Q: What does PBEsol0 give for rhombohedral Sc$_6$MoO$_{12}$ [R-3]?
A: The theoretical smallest direct gap is 4.878 eV, the shear modulus (Hill average) is 83.86 GPa, the Young's modulus (Hill average) is 219.2 GPa, the elastic constant C11 is 285.5 GPa, the elastic constant C12 is 148.9 GPa and the elastic constant C13 is 123.6 GPa.

Task: estimate the DFT-LDA result for InSbSe3 [P3m1] (remark: doubtful: it includes the strain energy of another functional's geometry).
Answer: formation energy -0.37 eV/atom

Task: estimate the GGA-PBEsol result for tetragonal Tl$_2$MoBr$_5$I [I4mm].
Answer: net magnetic moment 0.22 μB/atom

Q: What does GGA-PBEsol give for Ca4Zr4O11 [Amm2]?
A: The formation energy is -3.20 eV/atom.